Computed values

With r²SCAN+rVV10, we obtain for monoclinic C₅H₆N₃NaO₇ [P2₁/m] a stiffness coefficient c46 of -9.3 GPa.
With r²SCAN, we obtain for pyrochlore Y2Hf2O7 [Fd-3m] an average Bader volume per Y atom of 12.7 Å³, an average Bader volume per Hf atom of 9.9 Å³ and an average Bader volume per O atom of 14.0 Å³.
Calculations on orthorhombic CsCuBeS₂ [Cmme] with r²SCAN shifted to the HSE06 gap yield a direct-transition absorption onset at α = 1 × 10⁴ cm⁻¹ of 3.08 eV, a calculated onset energy in excess of the band gap E_g of 0.22 eV, a direct-transition absorption onset at α = 10 × 10⁴ cm⁻¹ of 4.05 eV, a linear absorption coefficient (direct transitions, 589 nm) of 0.00 per μm and an ideal solar cell efficiency for a 0.5 μm thick absorber with direct absorption only of 4.1 %.
Calculations on orthorhombic rubidium monophosphide [Pnma] with r²SCAN+rVV10 yield a bare conduction-electron plasma energy E_p of 3.23 eV, a minimum principal-axis bare plasma energy ħω_p,min of 0.33 eV, a lowest plasmon frequency of 2.33 eV, a width of the transparent window on the high-energy side of the plasmon of 0.48 eV, a solar energy absorption of an opaque layer of 68 % and a light transmittance τ_v of a 10 nm layer of 85 %.